Calculated properties

Crystal; Symmetry; System; Functional; Remark; Result; measured
LiH3SO; C2/m; -; HSE06+D3; -; average volume per atom 11.4 Å^3/atom; -
HfO8TiW2; Imm2; -; PET-OMAD-S (machine-learned potential); -; compression modulus 243 GPa; -
Ba2HfOS3; Immm; (010) surface plane, 7.5 Å thick film; MACE-MPA-0 (machine-learned potential); -; surface energy per unit area 0.61 J/m^2; -
CoPd5; R32; Ni at the Co position, site fraction 1/4; DFT (PBEsol); -; "electronic density of states near the Fermi level (within about 0.4 eV) 1.488 states/eV per atom; DOS spin polarization near E_F -44.87 %; net spin magnetic moment per cell 13.95 μ_B; highest spin moment of any atom 2.216 μ_B"; -
Au2Zn4Zr3; -; (001)-oriented slab, ~14 Å thick ({10-11} of the parent hexagonal lattice); HSE06 hybrid DFT; -; E_vac − E_F 4.22 eV; -
Ag2Co5Ni; Cm; Pt at the Ag position (next to 2 Ag and 11 Co), site fraction 1/6; HSE06 hybrid DFT; doubtful: it includes the strain energy of another functional's geometry; ΔE_sub -1.57 eV; -
RbBrF2; R-3m; (11-20) surface, 9.1 Å film; N12; -; ionization energy 5.89 eV; -
CrMo2N4W; P-6m2; C at the N position (next to 3 Mo and 3 W), site fraction 1/16; N12; -; electronic density of states near the Fermi level (within about 0.4 eV) 0.552 states/eV per atom; -
Sb2SiV4; I4/mcm; (101) surface plane, 10.5 Å thick film; MACE-MPA-0 (machine-learned potential); -; surface energy per unit area 1.42 J/m^2; -
BaSr2Ca3; P4/mmm; (110) surface, 6.5 Å film; r2SCAN meta-GGA; doubtful: the cells may differ in a second way, such as a distortion that only some of them made, so their differences needn't come from the stated change; surface energy per unit area 0.38 J/m^2; -
La3NiPt2Sn3; P-62m; (10-10) surface plane, 6.6 Å thick film; HSEsol; -; E_vac − E_F 2.74 eV; -
AlFe4Ga3Ir4Mn4; P-43m; -; MACE-MPA-0 (machine-learned potential); -; "isotropic shear modulus μ (Hill approximation) 50.05 GPa; Hill Young's modulus E_H 137.1 GPa; maximum phonon frequency at Γ (simulation cell) 320.9 cm^-1; excess enthalpy over a mechanical mixture of F-43m FeIrMnGa and F-43m FeIrMnAl 1.214 meV atom⁻¹; Poisson's ratio (Voigt–Reuss–Hill average) 0.370"; -
SiV7; I4/mmm; (100) surface plane, 4.2 Å thick film; HSE06 hybrid DFT; -; electronic density of states near the Fermi level (within about 0.2 eV) 0.573 states/eV per atom; -
AgMnSe2; P-3m1; -; HSEsol; -; highest spin moment of any atom 4.368 μ_B; -
fcc Ir; Fm-3m; -; HSEsol; -; electronic density of states near the Fermi level (within about 0.4 eV) 0.663 states/eV per atom; -
Mg2NbPd3; P4/mmm; (101) surface plane, 8.5 Å thick film; PET-OMat-S (machine-learned potential); -; surface energy per unit area 1.48 J/m^2; -
Al4Ge3Mn4Si; I4mm; -; DFT (PBEsol); -; net spin moment 0.55 μ_B/atom; -
Ge2WZr2; P4/mbm; (100) surface plane, 6.8 Å thick film; PET-OMAD-S (machine-learned potential); -; surface energy per unit area 2.29 J/m^2; -
F6GaPd; P-1; (010) surface plane, 3.7 Å thick film; DFT (PBEsol); -; electronic density of states near the Fermi level (within about 0.2 eV) 1.929 states/eV per atom; -
Ba2InO6Sb; Fm-3m; Hg at the In position, site fraction 1/4; r2SCAN meta-GGA; -; ΔE_sub 5.63 eV; -
C2N4Nb5W; P3m1; P at the N position (site 4 of 4), site fraction 1/16; OFR2; -; electronic density of states near the Fermi level (within about 0.4 eV) 0.308 states/eV per atom; -
ordered Si0.5Ge0.5; Fmmm; (001) surface plane, hydrogen-terminated film, 14.6 Å thick; BEEF-vdW; -; E_vac − E_CBM 3.99 eV; -
AlMnPt2; P4/mmm; (110) surface plane, 8.0 Å thick film; DFT (PBEsol); not the ground state; calculated electronic band gap 0.00 eV; -
O4SiZn2-V; -; Mn at the Si position, site fraction 1/4; r2SCAN+rVV10; -; "calculated largest eigenvalue gap in the neighborhood of the Fermi level 0.797 eV; calculated electronic gap between occupied and empty levels 0.783 eV"; undoped O4SiZn2 (willemite, R-3): band gap = 5.4 eV